LDA predicts that Zr<sub>2</sub>Co<sub>3</sub>Al (P6<sub>3</sub>/mmc, No. 194) has a DOS near E<sub>F</sub> (about ±0.4 eV) of 0.986 states/eV per atom.
HSE gives the neutral Pt vacancy in MgScPtCu (F-43m, No. 216) (32-atom simulation cell) a DOS near E<sub>F</sub> (about ±0.4 eV) of 0.484 states/eV per atom.
GGA-PBEsol predicts that a neutral Ta vacancy (next to 1 Mo and 7 W) in Ta6W5Mo (Immm) (24-atom cell) has a DOS near E<sub>F</sub> (about ±0.4 eV) of 0.816 states/eV per atom.
r²SCAN gives a Hf-for-Ti substitution (site 2 of 2) in Ca<sub>3</sub>LaTi<sub>4</sub>O<sub>12</sub> (Pm, No. 6) (1 out of 8) a DOS near E<sub>F</sub> (about ±0.4 eV) of 0.230 states/eV per atom.
optPBE-vdW gives CoRhSb4 (Pc) a DOS near E<sub>F</sub> (about ±0.4 eV) of 0.257 states/eV per atom.
HSE predicts that the neutral Ga vacancy (site 2 of 3) in Ba<sub>4</sub>Ga<sub>3</sub>Ge (Pmm2, No. 25) (32-atom simulation cell) has a DOS near E<sub>F</sub> (about ±0.4 eV) of 0.699 states/eV per atom.
GGA-PBEsol gives Cu substituting for Ni in Hf2Ni (I4/mcm) (12.5% Cu) a DOS near E<sub>F</sub> (about ±0.4 eV) of 1.107 states/eV per atom.
HSE predicts that the neutral Rh vacancy in CaRh<sub>4</sub>P<sub>3</sub> (P4/mmm, No. 123) (32-atom simulation cell) has a DOS near E<sub>F</sub> (about ±0.4 eV) of 0.284 states/eV per atom.
HSE gives a Ti-for-Zr substitution (site 1 of 2) in ordered Hf<sub>0.2</sub>Zr<sub>0.8</sub>C (C2/m, No. 12) (1 out of 12) a DOS near E<sub>F</sub> (about ±0.4 eV) of 0.107 states/eV per atom.
HSE predicts that the neutral Au vacancy (site 2 of 5) in Au<sub>7</sub>AgIn<sub>6</sub>Sn<sub>2</sub> (Pmm2, No. 25) (32-atom simulation cell) has a DOS near E<sub>F</sub> (about ±0.4 eV) of 0.286 states/eV per atom.
SOGGA11 predicts that Pd substituting for Pt (site 1 of 4) in Pt2Cu (P3m1) (1 in 24) has a DOS near E<sub>F</sub> (about ±0.4 eV) of 0.860 states/eV per atom.
r²SCAN gives Te substituting for As (site 1 of 2) in Sc6P2As3Sb (P-1) (1 in 9) a DOS near E<sub>F</sub> (about ±0.4 eV) of 0.148 states/eV per atom.
HSE12s predicts that HfFeNi<sub>4</sub> (R3m, No. 160) (remark: doubtful: the cell isn't fully relaxed) has a DOS near E<sub>F</sub> (about ±0.4 eV) of 0.439 states/eV per atom, a spin polarisation near the Fermi level of -24.22 %, a highest spin magnetic moment among all atomic sites of 3.491 Bohr magnetons and a formation energy referenced to the F-43m phases of HfFe<sub>5</sub> and HfNi<sub>5</sub> of -85.74 meV/atom.
HISS predicts that Ag<sub>4</sub>Sn (I4/m, No. 87) has a DOS near E<sub>F</sub> (about ±0.4 eV) of 0.223 states/eV per atom.
r²SCAN predicts that Ru substituting for Co (next to 4 Co, 2 Ir and 6 Ni) in IrCo6Ni5 (Cmmm) (1 in 18) has a DOS near E<sub>F</sub> (about ±0.4 eV) of 0.860 states/eV per atom, a spin polarisation near the Fermi level of -57.44 %, a cell spin magnetic moment of 46.91 Bohr magnetons and a highest spin magnetic moment among all atomic sites of 2.055 Bohr magnetons.
r²SCAN gives a Ga-for-Pt substitution in Mg<sub>4</sub>Pt<sub>2</sub>PdAu (R-3m, No. 166) (1 out of 8) a DOS near E<sub>F</sub> (about ±0.4 eV) of 0.312 states/eV per atom.
r²SCAN gives a neutral Ag-on-Sc antisite defect in ScAg<sub>2</sub>Sb (P4/mmm, No. 123) (32-atom simulation cell) a DOS near E<sub>F</sub> (about ±0.4 eV) of 0.341 states/eV per atom.
HSE predicts that a neutral B interstitial defect in Y<sub>3</sub>PdIn<sub>2</sub>Al<sub>3</sub> (P31m, No. 157) (27-atom simulation cell) has a DOS near E<sub>F</sub> (about ±0.4 eV) of 0.282 states/eV per atom.
MS1 gives a neutral Sn vacancy in TaFe2Sn (Fm-3m) (32-atom cell) (remark: not the ground state; doubtful: the cells may be in different spin or electronic states, so their differences needn't come from the stated change) a DOS near E<sub>F</sub> (about ±0.4 eV) of 0.559 states/eV per atom, a spin polarisation near the Fermi level of -27.05 %, a cell spin magnetic moment of 30.25 Bohr magnetons and a highest spin magnetic moment among all atomic sites of 2.524 Bohr magnetons.
HSE predicts that a Si-for-Pt substitution (site 3 of 3) in tetragonal Pt<sub>3</sub>Al (P4/mbm, No. 127) (1 out of 24) has a DOS near E<sub>F</sub> (about ±0.4 eV) of 0.308 states/eV per atom.
r²SCAN predicts that a neutral native Ca interstitial in Ca<sub>5</sub>SbP<sub>2</sub> (I4/mcm, No. 140) (32-atom simulation cell) has a DOS near E<sub>F</sub> (about ±0.4 eV) of 0.224 states/eV per atom.
GGA-PBEsol predicts that La<sub>2</sub>Pd<sub>3</sub>InSi<sub>4</sub> (P-4m2, No. 115) has a DOS near E<sub>F</sub> (about ±0.4 eV) of 0.332 states/eV per atom.
HSE predicts that LaIrZn (Imma, No. 74) has a DOS near E<sub>F</sub> (about ±0.4 eV) of 0.515 states/eV per atom.
r2SCAN+rVV10 predicts that a Fe-for-Cu substitution (next to 3 Ag and 9 Cu) in Ag<sub>3</sub>Cu<sub>2</sub> (R-3m, No. 166) (1 out of 16) has a DOS near E<sub>F</sub> (about ±0.4 eV) of 0.309 states/eV per atom, a spin polarisation near the Fermi level of -10.44 %, a cell spin magnetic moment of 2.889 Bohr magnetons and a highest spin magnetic moment among all atomic sites of 3.092 Bohr magnetons.
When FePt3 (phase not stated) is measured, the ordered moment is 3.3 μB (for Fe). HSE predicts that FePt<sub>3</sub> (P4/mmm, No. 123) has a DOS near E<sub>F</sub> (about ±0.4 eV) of 0.473 states/eV per atom and a highest spin magnetic moment among all atomic sites of 3.899 Bohr magnetons.
r2SCAN+rVV10 predicts that a neutral Si-on-Ni antisite defect in Hf<sub>2</sub>NiSi<sub>3</sub> (Fmmm, No. 69) (36-atom simulation cell) has a DOS near E<sub>F</sub> (about ±0.4 eV) of 0.297 states/eV per atom.
LDA gives AuNiBi2 (P-3m1) a DOS near E<sub>F</sub> (about ±0.4 eV) of 0.500 states/eV per atom.
TM predicts that a Cd-for-Zn substitution in Nb<sub>4</sub>ZnSnC<sub>2</sub> (P-6m2, No. 187) (1 out of 4) has a DOS near E<sub>F</sub> (about ±0.4 eV) of 0.490 states/eV per atom.
optB88-vdW gives Ti2AlC (R3m) a DOS near E<sub>F</sub> (about ±0.4 eV) of 0.462 states/eV per atom.
HSE gives a Fe-for-Ir substitution (4-fold site) in Hf<sub>3</sub>Ir<sub>5</sub>B<sub>2</sub> (P4/mbm, No. 127) (1 out of 20) a DOS near E<sub>F</sub> (about ±0.4 eV) of 0.199 states/eV per atom.
optB88-vdW predicts that Cr3Si-type Ti<sub>3</sub>Pt has a DOS near E<sub>F</sub> (about ±0.4 eV) of 1.270 states/eV per atom.
HISS predicts that Hf2Ta4C5 (C2/m) has a DOS near E<sub>F</sub> (about ±0.4 eV) of 0.217 states/eV per atom.